DFT results

Formula; Space group; System; Method; Remark; Result
ordered Cs₀.₅Rb₁.₅Se₃; #8; ε_biax = -4.5% in the (001) plane; DFT (LDA); -; orientationally averaged effective hole mass (harmonic average) 1.209 m_0
Hf1 O9 Pb3 Zr2; #65; -; DFT (PBEsol); doubtful; orientationally averaged effective hole mass (harmonic average) 0.471 m_0
ordered Mg₀.₂₅Zn₀.₇₅Te; #186; lattice fixed to that of Zn₃CdTe₄; DFT (PBEsol); -; orientationally averaged effective hole mass (harmonic average) 0.268 m_0
sulvanite-type copper tantalum selenide; #215; +2.4% uniaxial strain parallel to [111]; r²SCAN+D3(BJ); -; "orientationally averaged effective hole mass (harmonic average) 0.642 m_0; strain energy per atom 2.148 meV atom⁻¹; uniaxial stress (tension positive) 1.301 GPa"
hexagonal lanthana; #164; ε_biax = -4.5% in the (112̄0) plane; DFT (r2SCAN); doubtful; orientationally averaged effective hole mass (harmonic average) 1.592 m_0
HgZnS2; P63mc; at 3 GPa; PBE+U; -; orientationally averaged effective hole mass (harmonic average) 0.262 m_0
YLuAl2O6; P-3m1; +1.2% uniaxial strain along [0001]; SCAN; -; "orientationally averaged effective hole mass (harmonic average) 1.292 m_0; strain energy per atom 0.850 meV atom⁻¹; uniaxial stress (tension positive) 2.119 GPa"
cesium lead triiodide; #221; -; PBE+D3; -; orientationally averaged effective hole mass (harmonic average) 0.112 m_0
In3GaSe3S; P3m1; -2.4% biaxial strain in the (0001) plane; PBE+D3(BJ); -; "orientationally averaged effective hole mass (harmonic average) 0.245 m_0; strain energy per atom 9.706 meV atom⁻¹; mean in-plane stress σ∥ (positive = tensile) -2.325 GPa"
lanthanum yttrium oxide; #12; ε_biax = -3% in the (001) plane; PW91; -; orientationally averaged effective hole mass (harmonic average) 1.832 m_0
Mg3SSeTe; Imm2; -; DFT (LDA); doubtful; orientationally averaged effective hole mass (harmonic average) 0.706 m_0
ScAlN2; P3m1; -; DFT (LDA); -; orientationally averaged effective hole mass (harmonic average) 2.682 m_0
As1 Ba1 Cd1 F1; #129; +3% uniaxial strain parallel to [001]; DFT (PBEsol); -; "orientationally averaged effective hole mass (harmonic average) 0.341 m_0; strain energy per atom 2.540 meV atom⁻¹; uniaxial stress (tension positive) 1.330 GPa"
Sc2GeHfO6; R-3; at 3 GPa; DFT (PBE); -; orientationally averaged effective hole mass (harmonic average) 1.252 m_0
antimony sulfide; #12; -; rev-vdW-DF2; -; orientationally averaged effective hole mass (harmonic average) 1.655 m_0
CaCd2ZnO4; Amm2; -; r²SCAN+D4; -; orientationally averaged effective hole mass (harmonic average) 0.579 m_0
ordered Sc₀.₅In₀.₂₅Al₀.₂₅N; #119; -; PBEsol+SOC; -; orientationally averaged effective hole mass (harmonic average) 0.650 m_0
Bi1 Sb5 Se2 Te7; -; freestanding sheet; LAK; -; orientationally averaged effective hole mass (harmonic average) 0.416 m_0
Li2SiO3; Cmc21; -2.4% biaxial strain in the (001) plane; DFT (LDA); -; orientationally averaged effective hole mass (harmonic average) 2.604 m_0
Al1 Au1 S1 Se1; #9; -; DFT (PBEsol); -; orientationally averaged effective hole mass (harmonic average) 0.357 m_0
ordered Hf₀.₅Zr₀.₅O₂; #166; -; DFT (PBEsol); -; orientationally averaged effective hole mass (harmonic average) 0.709 m_0
Ge1 Mg1 N4 Si1 Sn1; #8; -; mBJ; doubtful; orientationally averaged effective hole mass (harmonic average) 0.726 m_0
tetragonal yttrium oxychloride; #129; -; r²SCAN+rVV10; doubtful; orientationally averaged effective hole mass (harmonic average) 1.033 m_0
O6 Si2 Zr1; #21; at 3 GPa; DFT (LDA); doubtful; orientationally averaged effective hole mass (harmonic average) 1.701 m_0